Computed values

Formula  Space group  Case  Method  Remark  Result
GaTi₂  Immm  -  DFT (PBEsol)  -  density of electronic states g(E) within roughly 0.2 eV on either side of the Fermi level 0.737 states/eV per atom; Fermi-surface average of v_F 2.668 10⁵ m/s; Drude plasma energy ħω_p averaged over directions 3.382 eV; directionally averaged resistivity–mean free path product 16.42 10⁻¹⁶ Ω m²
ZrMo3CN  Imm2  -  SevenNet-0 (machine-learned potential)  -  average volume per atom 13.3 Å^3/atom
CaLi2  Fd-3m  -  DFT (r2SCAN)  -  total EPC strength λ 0.218; mean free path of electrons at 300 K 14.93 nm
AlZr₂  I4/mcm  uniaxial [100] strain of +4.5%  DFT (PBEsol)  -  density of electronic states g(E) within roughly 0.2 eV on either side of the Fermi level 1.135 states/eV per atom; energy difference ΔE with respect to the unstrained lattice 10.62 meV per atom; uniaxial stress σ (positive in tension) 4.058 GPa
Cd4MnSe2Te3  Imm2  -  DFT (r2SCAN)  not the ground state  formation energy -0.64 eV/atom
ZnMgSrSi₂  I-4m2  -  DFT (r2SCAN)  -  ρ 3.754 g/cm³; mean nearest-neighbour distance 2.689 Å; a-axis lattice constant 4.387 Å; c-axis length 10.73 Å; mean Mg-site bond distance (CN = 4) 2.644 Å
Pb₂In₇  P-31m  -  HSE12s  -  lowest optical phonon frequency at Γ (imaginary shown as negative) 27.48 1/cm
Al₂Cs₂P₂S  C2/m  -1% biaxial strain parallel to (001)  DFT (r2SCAN)  -  average volume per atom 27.6 Å^3/atom